Computed values

When TiNb5 (Cmmm) is calculated with DFT (r2SCAN), the ħω_p is 6.21 eV, the Fermi-surface rms average of v_F is 4.28 ×10⁵ m/s, the product of resistivity and mean free path is 5.99 ×10⁻¹⁶ Ω m², the ħω_p,min is 5.68 eV, the largest principal value of ω_p is 7.11 eV and the resistivity–mean free path product along the best axis is 4.52 ×10⁻¹⁶ Ω m².

We ran r²SCAN+rVV10 on Fr3Rb2(O2)4 (C2/m) and found that its ħω_p is 0.47 eV, its Fermi-surface rms average of v_F is 0.55 ×10⁵ m/s, its product of resistivity and mean free path is 135 ×10⁻¹⁶ Ω m², its ħω_p,min is 0.23 eV, its largest principal value of ω_p is 0.71 eV and its resistivity–mean free path product along the best axis is 62.5 ×10⁻¹⁶ Ω m².

When Mg3Ag4In (R-3m) is calculated with DFT (r2SCAN), the ħω_p is 7.62 eV, the Fermi-surface rms average of v_F is 13.2 ×10⁵ m/s, the product of resistivity and mean free path is 11.5 ×10⁻¹⁶ Ω m², the ħω_p,min is 7.31 eV, the largest principal value of ω_p is 7.77 eV and the resistivity–mean free path product along the best axis is 10.9 ×10⁻¹⁶ Ω m².

When Ag4ZnGa3 (Immm) is calculated with DFT (r2SCAN), the ħω_p is 7.29 eV, the Fermi-surface rms average of v_F is 11.6 ×10⁵ m/s, the product of resistivity and mean free path is 11.3 ×10⁻¹⁶ Ω m², the ħω_p,min is 6.83 eV, the largest principal value of ω_p is 7.52 eV and the resistivity–mean free path product along the best axis is 10.3 ×10⁻¹⁶ Ω m².

When La2RhCu3Sn4 (P-4m2) is calculated with DFT (r2SCAN), the ħω_p is 4.07 eV, the Fermi-surface rms average of v_F is 5.43 ×10⁵ m/s, the product of resistivity and mean free path is 16.9 ×10⁻¹⁶ Ω m², the ħω_p,min is 3.22 eV, the largest principal value of ω_p is 4.44 eV and the resistivity–mean free path product along the best axis is 14.4 ×10⁻¹⁶ Ω m².

When Sc2GeAs (Cmcm) is calculated with DFT (r2SCAN), the ħω_p is 2.91 eV, the Fermi-surface rms average of v_F is 4.51 ×10⁵ m/s, the product of resistivity and mean free path is 27.9 ×10⁻¹⁶ Ω m², the ħω_p,min is 2.17 eV, the largest principal value of ω_p is 3.85 eV and the resistivity–mean free path product along the best axis is 15.2 ×10⁻¹⁶ Ω m².

When LaNi4Cu (P-6m2) is calculated with DFT (r2SCAN), the ħω_p is 3.35 eV, the Fermi-surface rms average of v_F is 2.89 ×10⁵ m/s, the product of resistivity and mean free path is 15.0 ×10⁻¹⁶ Ω m², the ħω_p,min is 3.08 eV, the largest principal value of ω_p is 3.84 eV and the resistivity–mean free path product along the best axis is 11.6 ×10⁻¹⁶ Ω m².

When Tl2FeRhO6 (R3) is calculated with r²SCAN+U, the ħω_p is 0.33 eV, the Fermi-surface rms average of v_F is 1.61 ×10⁵ m/s, the product of resistivity and mean free path is 932 ×10⁻¹⁶ Ω m², the ħω_p,min is 0.32 eV, the largest principal value of ω_p is 0.35 eV and the resistivity–mean free path product along the best axis is 874 ×10⁻¹⁶ Ω m².

When LaPt5Ge2 (Immm) is calculated with DFT (r2SCAN), the ħω_p is 3.56 eV, the Fermi-surface rms average of v_F is 4.31 ×10⁵ m/s, the product of resistivity and mean free path is 18.5 ×10⁻¹⁶ Ω m², the ħω_p,min is 3.43 eV, the largest principal value of ω_p is 3.79 eV and the resistivity–mean free path product along the best axis is 14.9 ×10⁻¹⁶ Ω m².

When ZrAgAl2 (P4/mmm) is calculated with DFT (r2SCAN), the ħω_p is 4.80 eV, the Fermi-surface rms average of v_F is 6.68 ×10⁵ m/s, the product of resistivity and mean free path is 15.4 ×10⁻¹⁶ Ω m², the ħω_p,min is 4.37 eV, the largest principal value of ω_p is 5.57 eV and the resistivity–mean free path product along the best axis is 10.9 ×10⁻¹⁶ Ω m².

When Mg3InGa2 (P4/mmm) is calculated with DFT (r2SCAN), the ħω_p is 9.33 eV, the Fermi-surface rms average of v_F is 13.8 ×10⁵ m/s, the product of resistivity and mean free path is 8.16 ×10⁻¹⁶ Ω m², the ħω_p,min is 8.78 eV, the largest principal value of ω_p is 9.59 eV and the resistivity–mean free path product along the best axis is 7.87 ×10⁻¹⁶ Ω m².

We ran DFT (r2SCAN) on Ti4AgGaC2 (P6_3/mmc) and found that its ħω_p is 3.14 eV, its Fermi-surface rms average of v_F is 3.30 ×10⁵ m/s, its product of resistivity and mean free path is 18.6 ×10⁻¹⁶ Ω m², its ħω_p,min is 1.55 eV, its largest principal value of ω_p is 3.68 eV and its resistivity–mean free path product along the best axis is 13.9 ×10⁻¹⁶ Ω m².

We ran DFT (r2SCAN) on Ti5CN4 (Immm) and found that its ħω_p is 6.63 eV, its Fermi-surface rms average of v_F is 6.56 ×10⁵ m/s, its product of resistivity and mean free path is 7.60 ×10⁻¹⁶ Ω m², its ħω_p,min is 6.37 eV, its largest principal value of ω_p is 7.09 eV and its resistivity–mean free path product along the best axis is 6.77 ×10⁻¹⁶ Ω m².

When Au5Ga2Sb2 (P-1) is calculated with DFT (r2SCAN), the ħω_p is 5.64 eV, the Fermi-surface rms average of v_F is 8.50 ×10⁵ m/s, the product of resistivity and mean free path is 14.0 ×10⁻¹⁶ Ω m², the ħω_p,min is 5.03 eV, the largest principal value of ω_p is 6.47 eV and the resistivity–mean free path product along the best axis is 11.2 ×10⁻¹⁶ Ω m².

When VRh2Cu (Pmmn) is calculated with DFT (r2SCAN), the ħω_p is 3.26 eV, the Fermi-surface rms average of v_F is 3.06 ×10⁵ m/s, the product of resistivity and mean free path is 16.1 ×10⁻¹⁶ Ω m², the ħω_p,min is 2.96 eV, the largest principal value of ω_p is 3.78 eV and the resistivity–mean free path product along the best axis is 11.4 ×10⁻¹⁶ Ω m².

When Y2Sc5 (C2/m) is calculated with DFT (r2SCAN), the ħω_p is 1.74 eV, the Fermi-surface rms average of v_F is 1.73 ×10⁵ m/s, the product of resistivity and mean free path is 30.7 ×10⁻¹⁶ Ω m², the ħω_p,min is 1.37 eV, the largest principal value of ω_p is 2.18 eV and the resistivity–mean free path product along the best axis is 20.4 ×10⁻¹⁶ Ω m².

We ran DFT (r2SCAN) on MoPt2 (I4/mmm) and found that its ħω_p is 6.86 eV, its Fermi-surface rms average of v_F is 6.47 ×10⁵ m/s, its product of resistivity and mean free path is 7.36 ×10⁻¹⁶ Ω m², its ħω_p,min is 4.78 eV, its largest principal value of ω_p is 7.69 eV and its resistivity–mean free path product along the best axis is 5.93 ×10⁻¹⁶ Ω m².

When La2Au4GeBi (P-3m1) is calculated with DFT (r2SCAN), the ħω_p is 3.42 eV, the Fermi-surface rms average of v_F is 5.20 ×10⁵ m/s, the product of resistivity and mean free path is 23.5 ×10⁻¹⁶ Ω m², the ħω_p,min is 2.59 eV, the largest principal value of ω_p is 3.77 eV and the resistivity–mean free path product along the best axis is 19.9 ×10⁻¹⁶ Ω m².

When ZrRh2Si2 (I4/mmm) is calculated with DFT (r2SCAN), the ħω_p is 5.24 eV, the Fermi-surface rms average of v_F is 6.75 ×10⁵ m/s, the product of resistivity and mean free path is 12.6 ×10⁻¹⁶ Ω m², the ħω_p,min is 4.39 eV, the largest principal value of ω_p is 6.62 eV and the resistivity–mean free path product along the best axis is 8.35 ×10⁻¹⁶ Ω m².

When LaIn2Al (P4/mmm) is calculated with DFT (r2SCAN), the ħω_p is 5.84 eV, the Fermi-surface rms average of v_F is 7.92 ×10⁵ m/s, the product of resistivity and mean free path is 12.4 ×10⁻¹⁶ Ω m², the ħω_p,min is 5.47 eV, the largest principal value of ω_p is 6.02 eV and the resistivity–mean free path product along the best axis is 11.7 ×10⁻¹⁶ Ω m².

When ZrFe3 (R-3m) is calculated with DFT (r2SCAN), the ħω_p is 3.08 eV, the Fermi-surface rms average of v_F is 3.60 ×10⁵ m/s, the product of resistivity and mean free path is 19.5 ×10⁻¹⁶ Ω m², the ħω_p,min is 2.81 eV, the largest principal value of ω_p is 3.21 eV and the resistivity–mean free path product along the best axis is 17.8 ×10⁻¹⁶ Ω m².

When LaAgAl3 (Cmcm) is calculated with DFT (r2SCAN), the ħω_p is 4.30 eV, the Fermi-surface rms average of v_F is 6.59 ×10⁵ m/s, the product of resistivity and mean free path is 18.6 ×10⁻¹⁶ Ω m², the ħω_p,min is 3.91 eV, the largest principal value of ω_p is 4.54 eV and the resistivity–mean free path product along the best axis is 16.9 ×10⁻¹⁶ Ω m².

We ran DFT (r2SCAN) on LaPtAu (C2/m) and found that its ħω_p is 3.80 eV, its Fermi-surface rms average of v_F is 4.88 ×10⁵ m/s, its product of resistivity and mean free path is 17.8 ×10⁻¹⁶ Ω m², its ħω_p,min is 3.23 eV, its largest principal value of ω_p is 4.06 eV and its resistivity–mean free path product along the best axis is 15.7 ×10⁻¹⁶ Ω m².

We ran DFT (r2SCAN) on V3Ir5 (Cmmm) and found that its ħω_p is 3.91 eV, its Fermi-surface rms average of v_F is 3.88 ×10⁵ m/s, its product of resistivity and mean free path is 13.7 ×10⁻¹⁶ Ω m², its ħω_p,min is 3.50 eV, its largest principal value of ω_p is 4.60 eV and its resistivity–mean free path product along the best axis is 9.85 ×10⁻¹⁶ Ω m².